DFT results

Sn3GeO8 (space group Cm), neutral Ge interstitial, 36-atom cell, from the pure elements by HSE (remark: doubtful: it includes the strain energy of another functional's geometry) => formation energy E_f 1.84 eV
Pt2Mg5 (space group P-1, No. 2), neutral magnesium vacancy (next to 5 Mg and 3 Pt), platinum-rich, 28 atoms/cell by GGA-PBEsol => formation energy E_f 0.56 eV